DFT results

According to PBEsol, Ag4Hf2S4TeSe (Cm) (remark: doubtful) has a directionally averaged hole effective mass (harmonic mean) of 0.435 m_e.